Computed values

With HSE12s, we obtain for a thin film exposing the (001) face of lutetium orthovanadate (approximately 8 Å thick, indexed in the ordered unit cell, with S on the outermost O sites) a valence band maximum below the vacuum level of 7.26 eV.
Calculations on Ga$_3$BNAs$_3$ (010) [Cm] (7.3 Å thick) with r²SCAN+rVV10 yield a valence band maximum below the vacuum level of 5.26 eV.